formula & space group & system & method & remark & result \\
\hline
ZrO$_2$:Ti (Pca2₁, Ti on 6.25% of cation sites) & - & (111) film, +1% epitaxial strain, one Zr$_{30}$Ti$_2$O$_{64}$ SQS supercell & DFT-PBEsol & not checked against measurements & theoretical E$_g$ (counting any defect levels) 3.03 eV \\
indium monophosphide & F-43m & (111)[11-2] shear at a constant hydrostatic pressure of 8 GPa, other stress components relaxed, stress and strain relative to the hydrostatic state & DFT-r2SCAN & - & relative volume change at 1.4% shear strain 0.0 %; relative volume change at 3.5% shear strain 0.0 %; relative volume change at 7% shear strain -0.2 %; relative volume change at 10.5% shear strain -0.4 %; relative volume change at 14% shear strain -0.7 %; relative volume change at 17.5% shear strain -1.1 % \\
Ga$_2$O$_3$ with an amorphous structure & - & O atom (bonded to 3 Ga; 3.60 Å from the defect) at an O vacancy holding two H (charge +2; as one H on metal and a hydroxyl; the missing O was bonded to 3 Ga; nearest metals Ga at 1.8 Å, Ga at 1.8 Å, Ga at 2.6 Å, Ga at 3.1 Å and Ga at 3.5 Å) & HSE06 on r²SCAN geometries & such values missed their lab check; a learned potential made the glass & electric quadrupole coupling constant C_Q of the O-17 nucleus 6.20 MHz \\
hydrogenated amorphous silicon carbonitride (SiCN:H) with 39% H (modelled as Si36N22C28H54) & - & reaction Si-C + HBr → Si-Br + H-C of one molecule with one Si-C bond, lowest found in a search over such bonds & PBE0-D3(BJ) on r²SCAN+rVV10 geometries & barely checked against measurements; the glass is a bond-switching model; probably about 0.2 eV too low, to judge by coupled cluster on molecules; the molecule may have easier ways to react & transition-state energy relative to the gas-phase molecule and pristine glass -0.22 eV \\
the transition state of the gas-phase reaction MoCl5 + cyclo[OSiH2OSiH2OSiH2OSiH2] → Mo(OSiH2OSiH2OSiH2OSiH2Cl)Cl4 & - & doublet path; second reactant: a molecular model of a siloxane ring of four Si; surface modeled: silica & ωB97X-D3(BJ) & - & length of the forming Si–Cl bond 2.28 angstrom; Mayer bond order (MBO) of the Si–Cl bond being formed 0.69 \\
amorphous InGaZnO$_4$ quenched at 3 K/ps & - & O atom (bonded to 3 In; 3.84 Å from the defect) at an O vacancy holding two H (charge 0; as two H on metals; the missing O was bonded to 1 In, 1 Ga and 2 Zn; nearest metals Ga at 1.9 Å, Zn at 2.2 Å, In at 2.4 Å, Zn at 2.5 Å and Ga at 3.5 Å) & LAK on r²SCAN geometries & such values missed their lab check; a learned potential made the glass & electric quadrupole coupling constant C_Q of the O-17 nucleus 3.29 MHz \\
ordered Ge$_{0.25}$Si$_{0.75}$ & P-4m2 & Y-on-Si substitution (Y$_\text{Si}$), ordered alloy, 2g site coordinated by 2 Si and 2 Ge, mean distance 2.38 Å & DD-RSH-CAM & this method missed its lab check & highest stable defect charge state 1 e; lowest value of q among the stable charge states -1 e \\
In(acac)3 adsorbed on bare bixbyite In2O3(111) & - & coverage 0.56 per nm², intact & RPBE-D3//r²SCAN+rVV10 & not checked against measurements; partly dissociated, with a bond stretched by over 18% & adsorption energy E$_{ads}$ (negative = exothermic) -2.30 eV \\
Mo(110) surface reaction step Al(CH$_3$)$_2$(s) + MoO$_2$Cl$_2$(s) → Al(CH$_3$)$_2$Cl(s) + MoO$_2$Cl(s), with (s) denoting an adsorbed surface species & - & - & optB88-vdW//rev-vdW-DF2 & this method puts whole depositions too far uphill & ΔE$_{rxn}$ (species adsorbed separately) 0.01 eV \\
pristine Ru(0001) & - & reaction [C4H7O]* + HfI4 → I* + [C4H7O]HfI3* at a full inhibitor layer of butanal (bound by butanal → C4H7O* + ½ H2; 3.8 per nm²), at a gas pressure of 10 Pa, in a 1.57 nm² simulation cell & transition-state theory on optB88-vdW//r²SCAN+rVV10 & not checked against measurements; from a constrained structure, not a true saddle; the top may be a constrained point on the way into the layer; with estimated vibrations & Arrhenius activation energy of the surface reaction starting from the adsorbed state at 250 °C 0.38 eV; decadic logarithm of the rate coefficient in s⁻¹ for reaction out of the adsorbed state at 250 °C 9.4; log10(k$_{rev}$/s⁻¹) at 250 °C 0.5; log10 of the forward rate per site in s⁻¹ at 250 °C, ignoring the reverse reaction 1.7 \\
reaction WSF(g) → WF(g) + S(g) & - & - & CCSD(T)//ωB97X-D3(BJ) & not checked against measurements & bond strength (BDE, 0 K) 5.69 eV \\
amorphous Al$_2$O$_3$ surface at a coverage of 7.2 OH per nm² & - & C atom (bonded to 3 H and Si; one of 3 alike) of intact adsorbed SiMe3(OEt), surface coverage 0.90 nm⁻² & r²SCAN+rVV10 & one small patch, and a learned potential made the glass; the surface is metastable, as it has a lower form & bond length d(C-H) 1.09 angstrom; bond length d(C-Si) 1.86 angstrom; z coordinate relative to the highest non-hydrogen atom of the slab without adsorbate 2.1 angstrom \\
otherwise hydrogen-terminated Si(111) surface & - & reaction SiH4(g) → SiH3* + H* (dissociative adsorption) at two neighbouring top atoms (bare Si and bare Si), 1.15 nm² supercell & transition-state theory on RPBE//r²SCAN+rVV10 & r2SCAN+rVV10 missed its lab check on barriers & log rate (base 10, s⁻¹ per free site) with the gas at 1 Torr as the initial state, at 400 °C 1.4; log rate (base 10, s⁻¹ per free site) with the gas at 1 Torr as the initial state, at 600 °C 1.9; log rate (base 10, s⁻¹ per free site) with the gas at 1 Torr as the initial state, at 800 °C 2.2; log rate (base 10, s⁻¹ per free site) with the gas at 1 Torr as the initial state, at 1000 °C 2.5 \\
AlN (wurtzite), In content 16.7% of cation sites & - & (0001) monodomain film, in-plane biaxial strain -3%, a single quasi-random Al$_{40}$In$_8$N$_{48}$ configuration & DFT-r2SCAN & not checked against measurements & stiffness tensor element c$_{11}$ 413 GPa; stiffness tensor element c$_{12}$ 174 GPa; stiffness tensor element c$_{13}$ 112 GPa; stiffness tensor element c$_{33}$ 435 GPa; stiffness tensor element c$_{44}$ 94 GPa \\
an extra N atom in amorphous Ti37Al27C36 & - & mean over cells, without zero-point energy & DFT-r2SCAN & not checked against measurements; the glass itself settled at a site, which makes this unsure; for H in metallic glasses such barriers are mostly above the measured ones; a learned potential made the glass & energy barrier to diffusion E$_{diff}$ 1.71 eV \\
the gas-phase dissociative ionization e⁻ + RuO2F2 → RuOF2⁺ + O + 2 e⁻ & - & - & CCSD(T)//ωB97X-D3(BJ) & not checked against measurements; some of this molecule's thresholds have a large triples correction; a ground state's spin is unsure & thermodynamic threshold (T = 0 K) 14.48 eV \\